Simulation summary

DFT-HSE06 run on Ca3CoC4 (C2/m) finished: formation energy = 0.0 eV/atom
DFT-HSE06 run on As1 Ca2 Cu2 P1 (No. 187) (remark: doubtful: it includes the strain energy of another functional's geometry) finished: formation energy = -0.9 eV/atom
DFT-PBEsol run on C2 Y1 (No. 12) finished: formation energy = -0.3 eV/atom; vs measured: C2 Y1 (I4/mmm): formation enthalpy -26 kcal/mol (298.15 K)
MACE-MPA-0 (machine-learned potential) run on Ni4 Ti3 (No. 139) finished: formation energy = -0.4 eV/atom
DFT (LDA) run on Co3 Mn4 Pt1 (No. 123) finished: formation energy = 0.1 eV/atom
DFT-HSE06 run on Co1 Ni2 Ru1 Si8 (No. 166) (remark: doubtful: it includes the strain energy of another functional's geometry) finished: formation energy = -0.4 eV/atom
DFT-PBEsol run on K2PbF2I4 (I4/mmm) finished: formation energy = -1.4 eV/atom
AM05 run on Mo2NiCuAl4 (Amm2) (remark: doubtful: it includes the strain energy of another functional's geometry) finished: formation energy = -0.2 eV/atom
AM05 run on Ir1 Ru8 (No. 139) (remark: doubtful: it includes the strain energy of another functional's geometry) finished: formation energy = 0.1 eV/atom
MACE-MPA-0 (machine-learned potential) run on Co2 Cu1 Nb1 (No. 139) finished: formation energy = 0.0 eV/atom
DFT-r2SCAN run on Ca1 I4 In2 (No. 12) finished: formation energy = -1.2 eV/atom
MS0 run on CsCl-type InTe finished: formation energy = 0.0 eV/atom; vs measured: InTe (I4/mcm): formation enthalpy -17.2 kcal/mol (298 K)
DFT (LDA) run on Al1 Co1 Ir1 Ti1 (No. 93) (remark: doubtful: it includes the strain energy of another functional's geometry) finished: formation energy = -0.8 eV/atom
DFT-PBEsol run on Ir1 Li2 Mg1 (No. 216) finished: formation energy = -0.1 eV/atom
PET-OMat-S (machine-learned potential) run on Ba2 Cd1 Pb7 (No. 115) finished: formation energy = -0.3 eV/atom
PET-MAD-S 1.6 (machine-learned potential) run on TiPo (P63/mmc) finished: formation energy = 0.0 eV/atom